As measured, TaFe2 (P63/mmc) has a formation enthalpy of -13.8 kcal/mol (298 K). With AM05, we obtain for hexagonal Laves phase TaFe₂ a formation energy of -0.26 eV/atom.
Measurements on TiAl3 (I4/mmm) find a formation enthalpy of -145.2 kJ/mol (from fcc Al and alpha-Ti). Calculations on D022 titanium trialuminide with MACE-MPA-0 (a learned potential that was trained on PBE), at its own relaxed structure and not DFT's yield a formation energy of -0.41 eV/atom.
As measured, Ca3Fe2Si3O12 (Ia-3d) has a formation enthalpy of -5758.9 kJ/mol (andradite, 298 K). Calculations on Ca₃Fe₂Si₃O₁₂ [Ia-3d] with rVV10 yield a formation energy of -2.73 eV/atom.
With PBE0, we obtain for BaFeSi₄O₁₀ [P4/ncc] a calculated band gap of 5.15 eV.